DFT results

HSE03 predicts that Cu2O (Pn-3m) has a theoretical smallest direct gap of 1.845 eV. As measured, it has a band gap of 2.0 eV (cuprite). PBE predicts that Y2InN3 (P-3m1) (remark: doubtful) has a hole mass (harmonic mean over directions) of 0.567 m_e. rev-vdW-DF2 predicts that InB7N8 (Amm2) (at 2 GPa) has a volume of 9.5 Å³/atom. PBE gives Mo<sub>2</sub>Ta<sub>2</sub>W (No. 69) a density of states within about 0.2 eV of the Fermi level of 0.538 states/eV per atom. PET-OMat-S (machine-learned potential) predicts that As<sub>6</sub>Ga<sub>3</sub>In<sub>4</sub>P (No. 160) (uniaxial strain ∥ [0001]: -0.5%) has a volume of 26.6 Å³/atom. r2SCAN predicts that Ir<sub>5</sub>Ru<sub>3</sub> (No. 38) (-1.2% isotropic strain within the (001) plane) (remark: doubtful: the k-mesh, or the interpolation on it, may be too coarse) has a density of states within about 0.2 eV of the Fermi level of 0.916 states/eV per atom. PBEsol predicts that AgLuS<sub>2</sub> (No. 166) (with the lattice vectors of KLuS<sub>2</sub>) has a hole mass (harmonic mean over directions) of 0.433 m_e. PBE gives kotulskite (palladium monotelluride) (No. 194) a lowest optical phonon at the zone centre (negative if imaginary) of 79.16 cm⁻¹. PBEsol predicts that LiS<sub>4</sub>ScTa (No. 10) has a volume of 18.4 Å³/atom. r2SCAN predicts that Al2O3 (Pbcn) has a density of 4.081 g/cm³, a mean distance to the nearest neighbour of 1.857 Å, a lattice constant a of 7.012 Å, a lattice constant b of 4.796 Å, a lattice constant c of 4.935 Å and a mean distance from the Al site to its 6 nearest neighbours of 1.924 Å. Experiment gives Al2O3 (corundum, R-3c) a density of 4 g/cm³ (298 K). PBEsol gives Bi<sub>4</sub>CdGa<sub>4</sub>Ni (No. 21) (under an applied pressure of 4.5 GPa) a lattice constant a of 6.358 Å, a lattice constant b of 11.38 Å, a lattice constant c of 6.169 Å, a density of 9.567 g/cm³, a mean distance to the nearest neighbour of 2.665 Å and a shortest distance from Ni to its first shell of neighbours of 2.577 Å. PBEsol gives Na3Y3Se5S (Cm) (remark: without LO-TO splitting) a top optical phonon of 241 cm-1.